{"formula": "ordered Hg0.5Cd0.5Te", "sg": "F-43m, #216", "xc": "DFT-PBE", "mean atomic volume [Å³ per atom]": 36.3}
{"formula": "Zn2GeS3", "sg": "P3m1, #156", "xc": "DFT (LDA)", "mean atomic volume [Å³ per atom]": 20.9}